- La$_{3}$Ni$_{2}$Pd$_{2}$Zn$_{4}$ [Immm, No. 71], no spin: r2SCAN B$_{0}$ 80 GPa